ZrTi5N4 (C2/m), (11-2) surface; r2SCAN meta-GGA; work function φ 3.19 eV